Calculated properties

r²SCAN+rVV10 gives Ba/Ta co-substituted Pca2₁ HfO2 (Ba on 3.12% of cation sites, Ta on 6.25% of cation sites) (cell relaxed to zero stress, single Hf29Ta2BaO64 SQS, all units switched together via the tetragonal structure) (remark: this method missed its lab check; real films switch at far lower fields) a forward intrinsic coercive field (maximum-slope estimate from the switching path) of 15.0 MV/cm and an intrinsic coercive field from the maximum slope of the switching path, backward of 15.5 MV/cm.
HSE06 hybrid DFT gives a vacancy–zirconium defect pair (VAl–ZrAl) in wurtzite aluminium nitride in P6_3mc (charge +1, spin 3/2, about Cs symmetry, nucleus: Al with 4 N at 1.85 to 1.89 Å, 3.83 Å from the atom with the most spin, mean of 2 alike) (remark: the ground state is unsure; the isotropic part lacks core polarization) a ²⁷Al isotropic hyperfine coupling constant of -8.68 MHz and a ²⁷Al dipolar hyperfine coupling b (A_∥ = a_iso + 2b) of 0.51 MHz.
GGA-PBEsol gives ruthenium at an interstitial site (Ru_i) in cubic aluminium arsenide (in the lowest-lying minimum on its diffusion path) (remark: not checked against measurements) a relaxation volume of the defect with charge 0 of 3.9 Å³.
G0W0@ωB97X-D3(BJ)//ωB97X-D3(BJ) gives gaseous Rh(MeCp)(C2H4)2 (name: bis(ethylene)(methylcyclopentadienyl)rhodium) (remark: not checked against measurements) an ionisation energy of occupied level 25, counted from the highest, degenerate levels grouped of 19.2 eV, an ionisation energy of occupied level 26, counted from the highest, degenerate levels grouped of 21.4 eV, an ionisation energy of occupied level 27, counted from the highest, degenerate levels grouped of 22.5 eV, an ionisation energy of occupied level 28, counted from the highest, degenerate levels grouped of 23.6 eV, an ionisation energy of occupied level 29, counted from the highest, degenerate levels grouped of 23.9 eV and an ionisation energy of occupied level 30, counted from the highest, degenerate levels grouped of 27.0 eV.